{"compound": "AlTa2", "space_group": "I4/mmm, No. 139", "method": "PET-OMat-S (machine-learned potential)", "incompressibility [GPa]": 164}
{"compound": "GeInPt5", "space_group": "P4/mmm, No. 123", "method": "LDA", "incompressibility [GPa]": 237}
{"compound": "AuCuSc3", "space_group": "P2/m, No. 10", "method": "PET-OMat-S (machine-learned potential)", "incompressibility [GPa]": 77}
{"compound": "Al6Ni5", "space_group": "Immm, No. 71", "method": "PBEsol", "incompressibility [GPa]": 155}
{"compound": "RhTeZn", "space_group": "F-43m, No. 216", "system": "on the lattice of MnRhTe", "method": "PBEsol", "incompressibility [GPa]": 132}
{"compound": "Al15La3O37Zr5", "space_group": "Cc, No. 9", "method": "MACE-MPA-0 (machine-learned potential)", "incompressibility [GPa]": 122}
{"compound": "Ca3AsBrCl2", "space_group": "P4/mmm", "method": "r2SCAN", "incompressibility [GPa]": 40}
{"compound": "Fe2InTi", "space_group": "P4/mmm, No. 123", "method": "rVV10", "incompressibility [GPa]": 147}
{"compound": "P2-CoNaO2", "space_group": "P63/mmc, No. 194", "method": "PBEsol", "incompressibility [GPa]": 152}
{"compound": "Au4CoCuNi2", "space_group": "P4mm, No. 99", "method": "r2SCAN", "remark": "doubtful", "incompressibility [GPa]": 162}
{"compound": "ordered Ba0.75Ca0.25S", "space_group": "P4/mmm, No. 123", "system": "on the lattice of Ba3CaSe4", "method": "PBEsol", "incompressibility [GPa]": 29}
{"compound": "FeSi2Ti2", "space_group": "P4/mbm, No. 127", "method": "PET-OMat-S (machine-learned potential)", "incompressibility [GPa]": 150}
{"compound": "FeLuSi", "space_group": "P-62m, No. 189", "method": "PET-OMat-S (machine-learned potential)", "incompressibility [GPa]": 113}
{"compound": "Mo4S7Te", "space_group": "P3m1", "method": "r2SCAN+D3(BJ)", "incompressibility [GPa]": 57}
{"compound": "AlCuSe3Zn", "space_group": "Cm, No. 8", "method": "MACE-MPA-0 (machine-learned potential)", "incompressibility [GPa]": 55}
{"compound": "AlCu3Ti", "space_group": "R-3m, No. 166", "system": "R-3m order with 57% unlike pairs", "method": "SevenNet-0 (machine-learned potential)", "incompressibility [GPa]": 142}